DFT results

Q: What does PBE+D3(BJ) give for Zn₃S₂Se (No. 119)?
A: The K0 is 72 GPa.

Q: What does MACE-MPA-0 (machine-learned potential) give for NaSb (No. 123)?
A: The K0 is 35 GPa.

Q: What does PBE+D3 give for HgCd₂Te₃ (No. 156)?
A: The K0 is 37 GPa.

Q: What does MACE-MPA-0 (machine-learned potential) give for IrPdNi₆Si₈ (No. 6)?
A: The K0 is 162 GPa.

Q: What does r2SCAN give for MgTiCo₆C₂ (No. 123)?
A: The K0 is 236 GPa.

Task: estimate the PET-OMat-S (machine-learned potential) result for RuAuAg2 (Pmm2).
Answer: K0 136 GPa

Task: estimate the SevenNet-0 (machine-learned potential) result for Co₃PdSiGe (No. 6).
Answer: K0 175 GPa

Task: estimate the SevenNet-l3i5 (machine-learned potential) result for WMoMnB₂ (No. 65).
Answer: K0 302 GPa

Q: What does PET-MAD-S 1.6 (machine-learned potential) give for Al6N2As3Sb (P3m1)?
A: The K0 is 82 GPa.

Task: estimate the PET-MAD-S 1.6 (machine-learned potential) result for Cd₄SSe₂Te (No. 8).
Answer: K0 47 GPa

Task: estimate the MACE-MPA-0+D3(BJ) (machine-learned potential) result for GaScO3 (P3m1).
Answer: K0 87 GPa

Q: What does PBE give for NaLi₂F₃ (No. 71)?
A: The K0 is 55 GPa.

Q: What does SevenNet-l3i5 (machine-learned potential) give for Cd₄CF₄ (No. 139)?
A: The K0 is 81 GPa.

Task: estimate the PET-OMat-S (machine-learned potential) result for Sn₄GeSi₇ (No. 8).
Answer: K0 58 GPa

Q: What does GFN1-xTB (tight binding) give for Ga₂PAs (No. 156)?
A: The K0 is 63 GPa.

Q: What does MACE-MPA-0 (machine-learned potential) give for TaNbO₄ (No. 65)?
A: The K0 is 227 GPa.